First-principles data

Q: What does r2SCAN meta-GGA give for BaAl2(P2O7)2 (P-1, triclinic)?
A: The rms atomic displacement of barium per Cartesian direction at 298 K is 0.109 Å, the rms atomic displacement of aluminum per Cartesian direction at 298 K is 0.064 Å, the rms atomic displacement of phosphorus per Cartesian direction at 298 K is 0.062 Å and the rms atomic displacement of oxygen per Cartesian direction at 298 K is 0.082 Å.